Q: What does PBEsol on HSE06 geometries give for the Al–Pt complex (Al_Si–Pt_Si) in silicon-I (charge 0, spin 1/2, about C1 symmetry, nucleus: Si with 3 Si at 2.34 to 2.36 Å and 1 Pt at 2.35 Å, with the most spin)?
A: The Voronoi spin population of the atom is 0.155 electrons.